First-principles data

compound; symmetry; case; functional; remark; result
MgO; Fm-3m; substitutional Rh on the Mg site, most stable configuration of each charge state; DFT-r2SCAN; not checked against measurements; defect relaxation volume for q = 0 4.0 Å3
wurtzite ZnO; P63mc; Hg on Zn's site, in its lowest form at each charge; DFT-HSE06; not checked against measurements; "defect relaxation volume for q = 0 9.3 Å3; biaxial strain coefficient of the formation energy, (001) plane, tensile strain positive, charge state q = 0 -87 meV/%; dE_f/dε (uniaxial stress ∥ [100], tensile ε > 0, q = 0) -25 meV/%"
4H-SiC; -; substitutional Ga on the Si site paired with substitutional B on the C site, most stable configuration of each charge state; DFT-r2SCAN; not checked against measurements; "relaxation volume in charge state -1 with the Fermi level at the valence band maximum 8.9 Å3; defect relaxation volume in charge state -1 at EF = E_CBM 8.6 Å3; biaxial strain coefficient of the formation energy ((001) plane, tensile strain positive) in charge state -1, Fermi energy at the valence-band maximum -168 meV/%; minimum ∂E_form/∂ε over orientations, uniaxial tension along [100] with lateral relaxation, charge state -1, Fermi level at Ev -112 meV/%; upper limit over orientations of the formation energy vs. tensile strain slope, uniaxial stress along [100], charge -1, Fermi energy at the valence band edge -45 meV/%"
HfZrO4; Pc; substitutional N on the O site paired with substitutional Ga on the Hf site, ordered alloy, lowest-energy configuration for each charge state; DFT-r2SCAN; not checked against measurements; "relaxation volume in charge state +2 with the Fermi level at the valence band maximum 3.1 Å3; defect relaxation volume in charge state +2 at EF = E_CBM 7.3 Å3; biaxial strain coefficient of the formation energy ((001) plane, tensile strain positive) in charge state +2, Fermi energy at the valence-band maximum -24 meV/%; linear coefficient of E_f(ε) for uniaxial stress in the [100] direction, ε > 0 in tension, charge state +2, εF at the VBM -62 meV/%"
monoclinic ZrO2; P21/c; F on O's site next to Nb on Zr's site, in its lowest form at each charge; DD-r²SCAN; not checked against measurements; defect relaxation volume for q = 0 2.4 Å3
monoclinic Ga2O3; -; substitutional Zn on the Ga site paired with substitutional Be on the Ga site, most stable configuration of each charge state; DFT-r2SCAN; not checked against measurements; "relaxation volume in charge state -1 with the Fermi level at the valence band maximum -3.7 Å3; defect relaxation volume in charge state -1 at EF = E_CBM -10.9 Å3"
α-quartz SiO2; P3221; substitutional S on the O site paired with substitutional Hf on the Si site, most stable configuration of each charge state; DFT-HSE06; not checked against measurements; "relaxation volume in charge state +1 with the Fermi level at the valence band maximum 22.9 Å3; defect relaxation volume in charge state +1 at EF = E_CBM 39.7 Å3"
cubic Sc2O3; -; interstitial Pd atom, ground-state configuration along the migration path; DFT-r2SCAN; "a rival form or path lies close; not checked against measurements"; defect relaxation volume for q = 0 14.4 Å3
tetragonal GeO2; -; interstitial Au atom, ground-state configuration along the migration path; DFT-HSE06; not checked against measurements; "relaxation volume in charge state +3 with the Fermi level at the valence band maximum 26.0 Å3; defect relaxation volume in charge state +3 at EF = E_CBM 51.3 Å3"
zinc-blende GaAs; F-43m; interstitial Li atom paired with a Ga antisite on the As site, most stable configuration of each charge state; DFT-r2SCAN; -; "relaxation volume in charge state -1 with the Fermi level at the valence band maximum 10.9 Å3; defect relaxation volume in charge state -1 at EF = E_CBM -6.9 Å3; biaxial strain coefficient of the formation energy ((001) plane, tensile strain positive) in charge state -1, Fermi energy at the valence-band maximum -56 meV/%; minimum ∂E_form/∂ε over orientations, uniaxial tension along [110] with lateral relaxation, charge state -1, Fermi level at Ev -33 meV/%; upper limit over orientations of the formation energy vs. tensile strain slope, uniaxial stress along [110], charge -1, Fermi energy at the valence band edge -22 meV/%"
monoclinic HfO2; P21/c; Ba on Hf's site next to a vacancy of O, in its lowest form at each charge; DFT-HSE06; not checked against measurements; "relaxation volume in charge state -2 with the Fermi level at the valence band maximum 13.7 Å3; defect relaxation volume in charge state -2 at EF = E_CBM 13.6 Å3; biaxial strain coefficient of the formation energy ((001) plane, tensile strain positive) in charge state -2, Fermi energy at the valence-band maximum -359 meV/%; linear coefficient of E_f(ε) for uniaxial stress in the [100] direction, ε > 0 in tension, charge state -2, εF at the VBM -141 meV/%"
c-BN; -; substitutional Be on the B site paired with substitutional Be on the B site, most stable configuration of each charge state; DFT-HSE06; "the spin is unsure; not checked against measurements"; "defect relaxation volume for q = 0 5.4 Å3; lowest (most negative or least positive) strain derivative of the formation energy among defect orientations, (001) biaxial tension, q = 0 -246 meV/%; maximum dE_f/dε over defect orientations for biaxial tensile strain in the (001) plane, charge state 0 -140 meV/%; lowest slope of formation energy vs. tensile strain among defect orientations, uniaxial stress along [110], charge 0 -140 meV/%; strain derivative of the defect formation energy for uniaxial stress along [110] (tensile strain positive), charge state 0, maximum over defect orientations 0 meV/%"
Ru2Al3; I4/mmm; P trapped at a vacancy of Ru, P next to 4 Ru and 5 Al, one Al atom moved from its own site to a site of Ru; DFT-r2SCAN; rough, from a coarse k-mesh; Ω_rel 1.6 Å3
diamond cubic Si; Fd-3m; Te on Si's site next to interstitial N, in its lowest form at each charge; DFT-r2SCAN; -; "relaxation volume in charge state +1 with the Fermi level at the valence band maximum 22.2 Å3; defect relaxation volume in charge state +1 at EF = E_CBM 19.4 Å3; minimum dE_f/dε over defect orientations for biaxial tensile strain in the (001) plane, q = +1, EF at the VBM -198 meV/%; upper bound over defect orientations of the formation energy change per unit tensile biaxial strain in the (001) plane, charge +1, Fermi level at VBM -113 meV/%; minimum ∂E_form/∂ε over orientations, uniaxial tension along [110] with lateral relaxation, charge state +1, Fermi level at Ev -146 meV/%; upper limit over orientations of the formation energy vs. tensile strain slope, uniaxial stress along [110], charge +1, Fermi energy at the valence band edge -21 meV/%"
hexagonal GaN; -; vacant N site paired with substitutional S on the N site, most stable configuration of each charge state; DFT-HSE06; not checked against measurements; "defect relaxation volume for q = 0 11.2 Å3; biaxial strain coefficient of the formation energy, (001) plane, tensile strain positive, charge state q = 0 -134 meV/%; lowest slope of formation energy vs. tensile strain among defect orientations, uniaxial stress along [100], charge 0 -92 meV/%; strain derivative of the defect formation energy for uniaxial stress along [100] (tensile strain positive), charge state 0, maximum over defect orientations 48 meV/%"
zinc-blende InP; F-43m; Tc on In's site, in its lowest form at each charge; DFT-r2SCAN; -; "defect relaxation volume for q = 0 -15.4 Å3; biaxial strain coefficient of the formation energy, (001) plane, tensile strain positive, charge state q = 0 60 meV/%; dE_f/dε (uniaxial stress ∥ [110], tensile ε > 0, q = 0) 30 meV/%"